First-principles data

TaTe<sub>2</sub>Cl<sub>6</sub> [C2/m, No. 12] | r²SCAN+rVV10 | magnetization M 0.00 Bohr magnetons per atom
GaLaSrO<sub>4</sub> [I4mm, No. 107] | DFT (r2SCAN) | magnetization M 0.00 Bohr magnetons per atom